Simulation summary

DFT-PBE predicts that the (101) surface of AgAu [P4/mmm] (7.0 Å film) has a work function of 4.9 eV.
PBE+D3 predicts that the CdAl (10-10) surface [No. 166] (4.3 Å slab) has a work function of 4.0 eV.
DFT-PBE predicts that the K2NiF4-type Ba2RuO4 (001) surface [No. 139] (20.0 Å slab) has a work function of 1.9 eV.
DFT-PBEsol gives lead at the antimony position (Pb_Sb) (site 1 of 3) in a sheet of BiSb3Se2Te4 (substituted fraction x = 1/6) a work function of 5.1 eV.
DFT (LDA) predicts that the TiVSi4 (010) surface [No. 38] (6.9 Å slab) has a work function of 4.7 eV.
PBE+D3 predicts that the fcc Ag (111) surface (21.1 Å slab) has a work function of 4.4 eV. When it is measured, the work function is 4.6 eV (single crystal, (111) face, UPS secondary electron cutoff).
DFT-PBEsol gives a thin film exposing the (100) face of Y2Sc3N5 (~10 Å thick ({211} of the parent cubic lattice), outermost Y replaced by In) a work function of 5.1 eV.
optB88-vdW gives the PtCuAl4 (11-20) surface [No. 166] (4.1 Å slab) a work function of 4.7 eV.